At the r2SCAN meta-GGA level, HfCo$_2$P$_2$ (P$\bar{3}$m1) shows a formation enthalpy of -0.9 eV atom⁻¹.
At the HSEsol level, the (110) surface plane of Ir$_4$Zn$_5$ (I4/mmm) (16.9 Å thin film) shows a DOS near E$_F$ (about ±0.2 eV) of 0.488 states/eV per atom.
According to rVV10, NbSn$_2$Se$_6$ (C2/m) has a DOS near E$_F$ (about ±0.4 eV) of 0.396 states/eV per atom.
According to DFT-LDA, Ca$_2$Pd$_5$PtAl$_4$ (Cmmm) has an average volume per atom of 17 Å^3/atom.
At the HSE06 hybrid DFT level, the (100) surface of MgLaY (I4mm) (9.4 Å film) shows a DOS near E$_F$ (about ±0.2 eV) of 0.697 states/eV per atom.
According to r2SCAN meta-GGA, a neutral vacant calcium site (Va$_\text{Ca}$) in Ca$_3$Y$_3$AgS$_8$ (R$\bar{3}$m) (cell size N$_{atoms}$ = 30) has a calculated HOMO-LUMO gap of 0.130 eV.
According to EV93, Ti2TaW2Mo4 (C2/m) has a DOS near E$_F$ (about ±0.2 eV) of 0.762 states/eV per atom.
According to HSE06 hybrid DFT, the (10$\bar{1}$0) surface plane of Pd$_3$Ni$_3$Ge$_2$Si (P$\bar{6}$2m) (10.7 Å thin film) (remark: doubtful: it includes the strain energy of another functional's geometry) has a γ$_{surf}$ of 1.6 J m-2.